Simulation summary

We ran PBEsol on neutral Heᵢ in LaRu₂In₂B (P4/mmm) (relative to the pure elements, supercell of 24 atoms) and found that its E_f is 1.79 eV.
When Zr₄NiZn₃ (P4/mmm) is calculated with HISS, the calculated E_gap is 0.00 eV.